compound, symmetry, theory, bulk modulus divided by modulus of rigidity, longitudinal sound velocity [km/s], transverse sound velocity [km/s], average sound velocity [km/s], Debye characteristic temperature [K], minimum phonon thermal conductivity [W/mK]
Be2TeS, I-42d, r2SCAN meta-GGA, 1.38, 6.03, 3.66, 4.04, 458, 1.1